We ran r2SCAN meta-GGA on the C_{Ga} defect in ordered Ga0.25Al0.75P (P-43m) (alloy with an ordered atomic arrangement) and found that its Q_Bader(C), q = +1 is -1.09 e, its Q_Bader(C), q = 0 is -0.84 e and its Q_Bader(C), q = -1 is -1.72 e.